r2SCAN meta-GGA gives Ca$_2$Ni$_3$Si$_2$ in C2/m a width of the photon-energy range with hyperbolic dispersion of 0.40 eV and an average interband dielectric loss factor ε″ over the 800–2500 nm band of 25.
r2SCAN meta-GGA gives Ba$_3$Cu$_4$Si$_2$ in C2/m a width of the photon-energy range with hyperbolic dispersion of 0.00 eV and an average interband dielectric loss factor ε″ over the 800–2500 nm band of 23.
r2SCAN meta-GGA gives AuBiAs in P3m1 a width of the photon-energy range with hyperbolic dispersion of 0.00 eV and an average interband dielectric loss factor ε″ over the 800–2500 nm band of 75.
r2SCAN meta-GGA gives MgZn2-type DyMg$_2$ a width of the photon-energy range with hyperbolic dispersion of 0.00 eV and an average interband dielectric loss factor ε″ over the 800–2500 nm band of 41.
r2SCAN meta-GGA gives SrPd3Ga2 in P6/mmm a width of the photon-energy range with hyperbolic dispersion of 0.00 eV and an average interband dielectric loss factor ε″ over the 800–2500 nm band of 31.
r2SCAN+rVV10 gives BaRhGe in P4/nmm a width of the photon-energy range with hyperbolic dispersion of 0.00 eV and an average interband dielectric loss factor ε″ over the 800–2500 nm band of 21.
r2SCAN meta-GGA predicts that Ca$_2$Rh$_5$Ge$_4$ in Fmmm has a width of the photon-energy range with hyperbolic dispersion of 0.00 eV and an average interband dielectric loss factor ε″ over the 800–2500 nm band of 31.
r2SCAN meta-GGA gives Sc$_4$InSnC$_2$ in P$\bar{6}$m2 a width of the photon-energy range with hyperbolic dispersion of 0.44 eV and an average interband dielectric loss factor ε″ over the 800–2500 nm band of 19.
r2SCAN meta-GGA gives La$_2$IrGa in P2$_1$/m a width of the photon-energy range with hyperbolic dispersion of 0.00 eV and an average interband dielectric loss factor ε″ over the 800–2500 nm band of 45.
r2SCAN meta-GGA predicts that TiPtAl in P$\bar{6}$2c has a width of the photon-energy range with hyperbolic dispersion of 0.00 eV and an average interband dielectric loss factor ε″ over the 800–2500 nm band of 38.
r2SCAN meta-GGA gives Y$_5$Ir$_4$Ag in P4/mmm a width of the photon-energy range with hyperbolic dispersion of 0.00 eV and an average interband dielectric loss factor ε″ over the 800–2500 nm band of 48.
r2SCAN meta-GGA predicts that SrAg$_2$Zn$_9$ in R$\bar{3}$m has a width of the photon-energy range with hyperbolic dispersion of 0.00 eV and an average interband dielectric loss factor ε″ over the 800–2500 nm band of 62.